Simulation summary

* Ni4As3Bi [Pmm2]: revPBE density of states within about 0.4 eV of the Fermi energy 0.637 states/eV per atom
* BeTiNi2 [P4/mmm, No. 123]: PBEsol density of states within about 0.4 eV of the Fermi energy 0.687 states/eV per atom, spin polarization near the Fermi level -0.06 %, maximum atom-resolved spin moment 0.096 Bohr magnetons
* Ir2PtNiSi4 [Pm, No. 6]: PBE density of states within about 0.4 eV of the Fermi energy 0.248 states/eV per atom
* TiNbCN [P-1], neutral N-on-C antisite, 32-atom cell: r²SCAN density of states within about 0.4 eV of the Fermi energy 0.342 states/eV per atom
* MnFe4B2Si [I4/mcm, No. 140]: TPSS density of states within about 0.4 eV of the Fermi energy 0.756 states/eV per atom, spin polarization near the Fermi level -18.75 %, maximum atom-resolved spin moment 2.143 Bohr magnetons
* CdO [Fm-3m, No. 225]: revTPSS density of states within about 0.4 eV of the Fermi energy 0.047 states/eV per atom
* Hf3CN2 [P2/m, No. 10]: rSCAN density of states within about 0.4 eV of the Fermi energy 0.242 states/eV per atom
* InGaAsSb [R3m, No. 160]: LDA density of states within about 0.4 eV of the Fermi energy 0.116 states/eV per atom